Simulation summary

With rev-vdW-DF2, we obtain for neutral C$_{\mathrm{Si}}$ in SnSi$_2$C$_3$ (space group Imm2, no. 44) (30-atom cell, from the pure elements) (remark: doubtful: it includes the strain energy of another functional's geometry) an E$_f$ of 4.03 eV.

With PET-OMat-S (machine-learned potential), we obtain for orthorhombic CrB(001) surface (5.8 Å film) a surface energy per unit area of 3.88 J m⁻².

With rev-vdW-DF2, we obtain for orthorhombic RhGe(001) surface (13.0 Å film) a workfunction of 4.71 eV.

Calculations on GeO7ScSiY (space group P1) with DFT (PBE) (remark: doubtful) yield a hole effective mass (harmonic mean over directions) of 2.463 m_0.